Calculated properties

CsFeCrO4 in P6_3, #173 by DFT-PBE => formation energy -1.75 eV/atom